We ran r2SCAN+rVV10 on Ba6AsTe2At3 [C2/m] and found that its barium 5d density of states at the Fermi energy per eV per barium atom is 0.77, its arsenic 4s density of states at the Fermi energy per eV per arsenic atom is 0.005, its arsenic 4p density of states at the Fermi energy per eV per arsenic atom is 0.043, its tellurium 5s density of states at the Fermi energy per eV per tellurium atom is 0.005, its tellurium 5p density of states at the Fermi energy per eV per tellurium atom is 0.033 and its astatine 6p density of states at the Fermi energy per eV per astatine atom is 0.036. When ScMg5 [C2/m, monoclinic] is calculated with r2SCAN, the scandium 3d density of states at the Fermi energy per eV per scandium atom is 1.60. We ran r2SCAN on La2SiBC [P21/m, monoclinic] and found that its lanthanum 5d density of states at the Fermi energy per eV per lanthanum atom is 0.83, its lanthanum 4f density of states at the Fermi energy per eV per lanthanum atom is 0.082, its silicon 3p density of states at the Fermi energy per eV per silicon atom is 0.29, its boron 2p density of states at the Fermi energy per eV per boron atom is 0.18 and its carbon 2p density of states at the Fermi energy per eV per carbon atom is 0.28. When AuZn5 [Cm, monoclinic] is calculated with r2SCAN, the gold 5d density of states at the Fermi energy per eV per gold atom is 0.040 and the zinc 3d density of states at the Fermi energy per eV per zinc atom is 0.004. We ran r2SCAN on CaLaCo2Ge4 [Amm2, orthorhombic] and found that its calcium 3d density of states at the Fermi energy per eV per calcium atom is 0.32, its lanthanum 5d density of states at the Fermi energy per eV per lanthanum atom is 0.52, its lanthanum 4f density of states at the Fermi energy per eV per lanthanum atom is 0.076, its cobalt 3d density of states at the Fermi energy per eV per cobalt atom is 0.95, its germanium 4s density of states at the Fermi energy per eV per germanium atom is 0.038 and its germanium 4p density of states at the Fermi energy per eV per germanium atom is 0.30. When Tl5TaSe6 [C2/m, monoclinic] is calculated with r2SCAN+rVV10, the thallium 6s density of states at the Fermi energy per eV per thallium atom is 0.14, the thallium 6p density of states at the Fermi energy per eV per thallium atom is 0.041, the tantalum 5d density of states at the Fermi energy per eV per tantalum atom is 0.38 and the selenium 4p density of states at the Fermi energy per eV per selenium atom is 0.28. When Y2Cu2Ga3 [C2/m, monoclinic] is calculated with r2SCAN, the yttrium 4d density of states at the Fermi energy per eV per yttrium atom is 0.63, the copper 3d density of states at the Fermi energy per eV per copper atom is 0.10, the gallium 4s density of states at the Fermi energy per eV per gallium atom is 0.024 and the gallium 4p density of states at the Fermi energy per eV per gallium atom is 0.32. We ran r2SCAN on La3YS4 [Cmmm, orthorhombic] and found that its lanthanum 5d density of states at the Fermi energy per eV per lanthanum atom is 0.82, its lanthanum 4f density of states at the Fermi energy per eV per lanthanum atom is 0.21, its yttrium 4d density of states at the Fermi energy per eV per yttrium atom is 0.70 and its sulfur 3p density of states at the Fermi energy per eV per sulfur atom is 0.065. We ran r2SCAN on distrontium rhodate [I41/acd, tetragonal] and found that its strontium 4d density of states at the Fermi energy per eV per strontium atom is 0.041, its rhodium 4d density of states at the Fermi energy per eV per rhodium atom is 1.48 and its oxygen 2p density of states at the Fermi energy per eV per oxygen atom is 0.24. We ran r2SCAN on V3W2Cr4 [P-3m1, trigonal] and found that its vanadium 3d density of states at the Fermi energy per eV per vanadium atom is 0.45, its tungsten 5d density of states at the Fermi energy per eV per tungsten atom is 0.21 and its chromium 3d density of states at the Fermi energy per eV per chromium atom is 0.44. We ran r2SCAN on YScZr2 [Amm2, orthorhombic] and found that its yttrium 4d density of states at the Fermi energy per eV per yttrium atom is 0.74, its scandium 3d density of states at the Fermi energy per eV per scandium atom is 0.83 and its zirconium 4d density of states at the Fermi energy per eV per zirconium atom is 0.83. We ran r2SCAN on HfZrNbPd [P4mm, tetragonal] and found that its hafnium 5d density of states at the Fermi energy per eV per hafnium atom is 0.66, its zirconium 4d density of states at the Fermi energy per eV per zirconium atom is 0.72, its niobium 4d density of states at the Fermi energy per eV per niobium atom is 1.14 and its palladium 4d density of states at the Fermi energy per eV per palladium atom is 0.17. We ran r2SCAN on TiSnSe2 [P63/mmc, hexagonal] and found that its titanium 3d density of states at the Fermi energy per eV per titanium atom is 0.96, its tin 5s density of states at the Fermi energy per eV per tin atom is 0.085, its tin 5p density of states at the Fermi energy per eV per tin atom is 0.33 and its selenium 4p density of states at the Fermi energy per eV per selenium atom is 0.076. We ran r2SCAN on Hf6NbIr5 [Cmmm, orthorhombic] and found that its hafnium 5d density of states at the Fermi energy per eV per hafnium atom is 0.33, its niobium 4d density of states at the Fermi energy per eV per niobium atom is 0.47 and its iridium 5d density of states at the Fermi energy per eV per iridium atom is 0.51. We ran r2SCAN on La3Ag3In8 [Immm, orthorhombic] and found that its lanthanum 5d density of states at the Fermi energy per eV per lanthanum atom is 0.43, its lanthanum 4f density of states at the Fermi energy per eV per lanthanum atom is 0.064, its silver 4d density of states at the Fermi energy per eV per silver atom is 0.031, its indium 5s density of states at the Fermi energy per eV per indium atom is 0.026 and its indium 5p density of states at the Fermi energy per eV per indium atom is 0.13. When CoCuSb2 [P-3m1, trigonal] is calculated with r2SCAN, the cobalt 3d density of states at the Fermi energy per eV per cobalt atom is 1.16, the copper 3d density of states at the Fermi energy per eV per copper atom is 0.21, the antimony 5s density of states at the Fermi energy per eV per antimony atom is 0.079 and the antimony 5p density of states at the Fermi energy per eV per antimony atom is 0.45. We ran r2SCAN on SrPdCu [Imma] and found that its strontium 4d density of states at the Fermi energy per eV per strontium atom is 0.28, its palladium 4d density of states at the Fermi energy per eV per palladium atom is 0.082 and its copper 3d density of states at the Fermi energy per eV per copper atom is 0.047. We ran r2SCAN on SrZn2Al3 [P6/mmm] and found that its strontium 4d density of states at the Fermi energy per eV per strontium atom is 0.46, its zinc 3d density of states at the Fermi energy per eV per zinc atom is 0.015 and its aluminum 3p density of states at the Fermi energy per eV per aluminum atom is 0.34. When LaGa2Al2 [P4/nmm, tetragonal] is calculated with r2SCAN, the lanthanum 5d density of states at the Fermi energy per eV per lanthanum atom is 0.68, the lanthanum 4f density of states at the Fermi energy per eV per lanthanum atom is 0.15, the gallium 4s density of states at the Fermi energy per eV per gallium atom is 0.084, the gallium 4p density of states at the Fermi energy per eV per gallium atom is 0.14 and the aluminum 3p density of states at the Fermi energy per eV per aluminum atom is 0.16. We ran r2SCAN on Ni8Rh6Pt [P-1, triclinic] and found that its nickel 3d density of states at the Fermi energy per eV per nickel atom is 1.00, its rhodium 4d density of states at the Fermi energy per eV per rhodium atom is 0.94 and its platinum 5d density of states at the Fermi energy per eV per platinum atom is 0.62. When SrMg2In3 [P63/mmc] is calculated with r2SCAN, the strontium 4d density of states at the Fermi energy per eV per strontium atom is 0.55, the indium 5s density of states at the Fermi energy per eV per indium atom is 0.11 and the indium 5p density of states at the Fermi energy per eV per indium atom is 0.54. When Y8GeAs3Te4 [R-3m, rhombohedral] is calculated with r2SCAN+rVV10, the yttrium 4d density of states at the Fermi energy per eV per yttrium atom is 0.58, the germanium 4s density of states at the Fermi energy per eV per germanium atom is 0.003, the germanium 4p density of states at the Fermi energy per eV per germanium atom is 0.094, the arsenic 4s density of states at the Fermi energy per eV per arsenic atom is 0.004, the arsenic 4p density of states at the Fermi energy per eV per arsenic atom is 0.062 and the tellurium 5s density of states at the Fermi energy per eV per tellurium atom is 0.003. We ran r2SCAN on Mo2Ni5Pt2 [C2/m, monoclinic] and found that its molybdenum 4d density of states at the Fermi energy per eV per molybdenum atom is 1.49, its nickel 3d density of states at the Fermi energy per eV per nickel atom is 0.90 and its platinum 5d density of states at the Fermi energy per eV per platinum atom is 0.45. We ran r2SCAN on La3CoC4 [C2/m, monoclinic] and found that its lanthanum 5d density of states at the Fermi energy per eV per lanthanum atom is 0.27, its lanthanum 4f density of states at the Fermi energy per eV per lanthanum atom is 0.042, its cobalt 3d density of states at the Fermi energy per eV per cobalt atom is 0.18 and its carbon 2p density of states at the Fermi energy per eV per carbon atom is 0.067.